Simulation summary

Q: What does HSE06 give for an O vacancy near the interface of amorphous SiO2 on β-Ga2O3(010) (0.4 Å into the amorphous SiO2 from interface 1, at a site bonded to 2 Ga + 1 Si) (remark: one site in one model; not converged with the cell's size; this method missed its lab check)?
A: The (+2/0) charge-state transition level above the valence-band edge of β-Ga2O3 is 3.10 eV, the transition level below conduction band of β-Ga2O3 (+2/0) is 1.10 eV, the ε(+2/0) − E_VBM, a-SiO2 is 3.62 eV and the depth of the (+2/0) defect level below the conduction band edge of amorphous SiO2 is 3.85 eV.

Q: What does ωB97M-V//ωB97X-D3(BJ) give for the reaction of MoF6 with PH3 to form Mo(PH2)F5 and HF in the gas phase?
A: The Eckart tunneling coefficient of the highest-lying transition state at 100 °C is 2.7, the Eckart tunneling coefficient of the highest-lying transition state at 200 °C is 1.8, the Eckart tunneling coefficient of the highest-lying transition state at 300 °C is 1.5 and the Eckart tunneling coefficient of the highest-lying transition state at 400 °C is 1.3.

Q: What does RPBE on rescaled PBEsol geometries give for the B step edge (close-packed, triangular microfacet) on the (111) face of cubic Pt (Fm-3m, #225) (non-reconstructed (553) vicinal slab, 1 ML step height, 10.4 Å terrace width) (remark: such dipoles came out smaller than the few measured ones)?
A: The dipole moment per step-edge period μ_step (positive for a work function decrease) is 0.163 D.

Q: What does HSE06 give for O vacancy with added H near the amorphous ZrO2/amorphous Al2O3 interface (in the amorphous ZrO2, 1.8 Å away from interface 1) (remark: one site in one model; the passivant doesn't stay bonded at the defect; its depth differs with its charge; this method missed its lab check)?
A: The ε(+3/+1) − E_VBM, a-ZrO2 is 2.96 eV.

Task: estimate the r2SCAN ΔSCF result for the Zn(Al)–O(N) pair in w-AlN (charge 0, atom: O with 3 Al at 1.87 to 1.88 Å and 1 Zn at 2.25 Å, part of the defect) (remark: such values missed their lab check).
Answer: O 1s core-level shift with respect to O_N in the +1 charge state -1.16 eV, initial-state O 1s binding-energy shift with respect to the O_N defect with charge +1 -1.16 eV and core-hole screening contribution to the O 1s binding-energy shift with respect to substitutional O_N with charge +1 0.00 eV

Q: What does r2SCAN give for ZrO2:Nd (Pca2₁, 6.25% cation-site substitution, 1.56% of O sites vacant for charge balance) ((001) film, biaxial strain ε = 0%, one quasi-random cation arrangement in a Zr30Nd2O63 cell) (remark: not checked against measurements; 4f levels left out)?
A: The computed E_gap (counting any defect levels) is 3.80 eV.

Q: What does r2SCAN molecular dynamics give for the recoil ejection of O from the surface of bare hexagonal La2O3(0001) (individual trajectory of oxygen recoiling perpendicularly outward from the very top of the slab, initial kinetic energy 10.56 eV, 3 O–La bonds to the surface, 0 K, 1.20 nm² cell)?
A: The potential energy gain after 48.08 fs is 8.33 eV and the potential energy gain after 57.44 fs is 8.61 eV.

Q: What does r2SCAN with semicore states give for an In atom (bonded to 5 O at 2.07 to 2.20 Å) in amorphous In-Zn oxide (In:Zn = 2:1) (defect-free, quenched sample 5) (remark: such values missed their lab check, which had only other elements; a learned potential made the glass)?
A: The C_Q(¹¹⁵In) is 191 MHz.

Q: What does HSE06 give for the Na(Zn)–Ag(Zn) pair in B4 ZnO (charge 0, spin 1, about Cs symmetry, nucleus: O with 3 Zn at 1.99 to 2.02 Å and 1 Ag at 2.10 Å, 2.1 Å from the atom with the most spin, mean of 2 alike)?
A: The smallest-magnitude principal value of the ¹⁷O hyperfine tensor is 1.64 MHz, the principal component of A(¹⁷O) with the second-largest magnitude is 4.83 MHz, the ¹⁷O A-tensor eigenvalue of largest magnitude is -80.2 MHz and the core-polarisation term of the isotropic ¹⁷O HFCC is 25.4 MHz.

Q: What does DD-PBE0 on HSE06 geometries give for the F(i)–Be(Ga) pair in wurtzite GaN (charge -1, spin 1/2, about Cs symmetry, nucleus: F with 1 Be at 1.54 Å, part of the defect, 2.05 Å from the atom with the most spin)?
A: The isotropic part of the fluorine-19 hyperfine coupling is 509 MHz, the ¹⁹F dipolar hyperfine coupling T (A∥ = A_iso + 2T) is 213 MHz and the net spin within the atom's Voronoi cell is 0.106 electrons.

Task: estimate the harmonic transition-state theory on optB88-vdW//rev-vdW-DF2 result for the surface reaction WF6(ads) + SiH3(ads) → WF5(ads) + SiH3F(ads) on W(110) (remark: the same calculation in rev-vdW-DF2 missed its lab check on barriers; an adsorbed state has a lower form, perhaps behind a barrier; DFT didn't follow the whole path).
Answer: common logarithm of the rate constant of the forward reaction in s⁻¹ per site, at 200 °C and unit coverages 12.7, common logarithm of the rate constant of the forward reaction in s⁻¹ per site, at 300 °C and unit coverages 12.6 and common logarithm of the rate constant of the forward reaction in s⁻¹ per site, at 400 °C and unit coverages 12.6

Task: estimate the r2SCAN result for a freestanding 1.14-nm-thick (110)-oriented thin film of tetragonal WSi2 (I4/mmm, #139) (thickness: 5 atomic layers, adsorbate: F (ordered, top side only), coverage: 5.6 atoms/nm²) (remark: this method missed its lab check on elements' work functions; magnetic here, unlike the bulk, perhaps spuriously).
Answer: mean work function φ (upper and lower surfaces) 5.19 eV